When the band of the Si-O stretch of OH bonded to Si (mixed with the motion of the slab's own bonds; bend of OH bonded to Si; the lower in wavenumber of 2 such; 2 modes per cell) at the reacting site after the step Mg-O-H* + HfCl4 → Mg-O-HfCl3* + HCl (earlier: MgCp2 binds at O-H and loses Cp as CpH, then H2O replaces the grafted group's Cp with OH, releasing CpH) on α-cristobalite SiO2(101) with 4.9 single silanols per nm² (1.6 nm² cell) is calculated with rev-vdW-DF2 (remark: such values missed their lab check in r2SCAN+rVV10; the product may have lower forms), the harmonic freq. (intensity-weighted avg.) is 902 1/cm.